Ca2MnO2(OH)3 (P-1) was studied in r²SCAN+U+rVV10, where its density equals 2.97 g cm⁻³ and its decomposition energy ΔEd (compound minus competing phases) equals 38 meV per atom. Rb2NaTlF6 (Fm-3m) was studied in r²SCAN, where its density equals 5.01 g cm⁻³, its decomposition energy ΔEd (compound minus competing phases) equals -41 meV per atom and its cohesive energy (E_coh) equals 3.67 eV per atom. Within r²SCAN+rVV10, NaAlS2 (I4/mcm) is found to have a density of 2.43 g cm⁻³, a decomposition energy ΔEd (compound minus competing phases) of 31 meV per atom and a cohesive energy (E_coh) of 4.14 eV per atom. CsAu2F7 (Ccce) was studied in r²SCAN, where its density equals 6.17 g cm⁻³ and its cohesive energy (E_coh) equals 2.93 eV per atom. PbI2 (P21/c) was studied in r²SCAN+rVV10, where its density equals 6.42 g cm⁻³, its decomposition energy ΔEd (compound minus competing phases) equals 25 meV per atom and its cohesive energy (E_coh) equals 2.71 eV per atom. In experiments on PbI2 (P-3m1), the density is 6.16 g/cm³ (specific gravity) and the cohesive energy is 1.97 eV per atom. Within r²SCAN+rVV10, NaLiBe2N2 (P-1) is found to have a density of 2.19 g cm⁻³, a decomposition energy ΔEd (compound minus competing phases) of 14 meV per atom and a cohesive energy (E_coh) of 4.24 eV per atom. ThIrGe (Pnma) was studied in r²SCAN, where its density equals 13.38 g cm⁻³, its decomposition energy ΔEd (compound minus competing phases) equals 7 meV per atom, its cohesive energy (E_coh) equals 6.61 eV per atom and its N(EF) equals 0.93 per eV per atom. NiPt3 (C2/m) was studied in PBEsol, where its density equals 19.07 g cm⁻³ and its N(EF) equals 1.85 per eV per atom. Within r²SCAN, CdCr8Ge3S16 (P-4m2) is found to have a density of 3.83 g cm⁻³, a decomposition energy ΔEd (compound minus competing phases) of 64 meV per atom, a cohesive energy (E_coh) of 3.95 eV per atom and a N(EF) of 0.24 per eV per atom. Within r²SCAN, elpasolite K2NaScF6 (Fm-3m) is found to have a density of 2.88 g cm⁻³, a decomposition energy ΔEd (compound minus competing phases) of -27 meV per atom and a cohesive energy (E_coh) of 4.79 eV per atom. Within r²SCAN, CuSnO3 (Cc) is found to have a density of 6.84 g cm⁻³, a decomposition energy ΔEd (compound minus competing phases) of 109 meV per atom and a cohesive energy (E_coh) of 4.45 eV per atom. Within r²SCAN, sulvanite-type Cu3TaSe4 (P-43m) is found to have a density of 6.30 g cm⁻³, a decomposition energy ΔEd (compound minus competing phases) of -91 meV per atom and a cohesive energy (E_coh) of 4.31 eV per atom. Mn2PSe (C2) was studied in r²SCAN+rVV10, where its density equals 4.16 g cm⁻³, its cohesive energy (E_coh) equals 3.78 eV per atom and its N(EF) equals 0.298 per eV per atom. Tl2AlF5 (P4/mmm) was studied in r²SCAN, where its density equals 7.08 g cm⁻³, its decomposition energy ΔEd (compound minus competing phases) equals 64 meV per atom and its cohesive energy (E_coh) equals 4.38 eV per atom. MoF3 (R-3c) was studied in PBE, where its density equals 3.98 g cm⁻³, its decomposition energy ΔEd (compound minus competing phases) equals 12 meV per atom and its cohesive energy (E_coh) equals 4.67 eV per atom. Experimentally, it has a density of 4.64 g/cm³ (hexagonal, 298 K). Within r²SCAN, tetragonal double perovskite Sr2CdWO6 (I4/m) is found to have a density of 6.91 g cm⁻³, a decomposition energy ΔEd (compound minus competing phases) of 17 meV per atom and a cohesive energy (E_coh) of 5.58 eV per atom. K2LiInSb2 (P-4m2) was studied in PBE, where its density equals 3.81 g cm⁻³, its decomposition energy ΔEd (compound minus competing phases) equals -51 meV per atom, its cohesive energy (E_coh) equals 2.35 eV per atom and its N(EF) equals 0.02 per eV per atom. Within r²SCAN+rVV10, BaCr2Bi2 (I4/mmm) is found to have a density of 7.69 g cm⁻³, a decomposition energy ΔEd (compound minus competing phases) of 182 meV per atom, a cohesive energy (E_coh) of 3.27 eV per atom and a N(EF) of 0.51 per eV per atom. Within r²SCAN+rVV10, CaLa3C (R-3m) is found to have a density of 4.84 g cm⁻³, a cohesive energy (E_coh) of 4.63 eV per atom and a N(EF) of 0.931 per eV per atom. LiFeBr4 (P21/c) was studied in r²SCAN+rVV10, where its density equals 3.81 g cm⁻³, its decomposition energy ΔEd (compound minus competing phases) equals -2 meV per atom and its cohesive energy (E_coh) equals 3.11 eV per atom. Within rev-vdW-DF2, Lu4O4TeSe (Cmmm) is found to have a density of 9.27 g cm⁻³. NiFe2O4 (P-1) was studied in r²SCAN+U, where its density equals 5.35 g cm⁻³. In experiments on NiFe2O4 (spinel, Fd-3m), the density is 5.38 g/cm³ (298 K). Within r²SCAN, Ce4NiPbSb3 (Immm) is found to have a density of 7.15 g cm⁻³, a decomposition energy ΔEd (compound minus competing phases) of 61 meV per atom, a cohesive energy (E_coh) of 4.50 eV per atom and a N(EF) of 0.83 per eV per atom. Within PBE, TbRuB2 (Pnma) is found to have a density of 9.28 g cm⁻³, a decomposition energy ΔEd (compound minus competing phases) of -7 meV per atom and a N(EF) of 0.72 per eV per atom.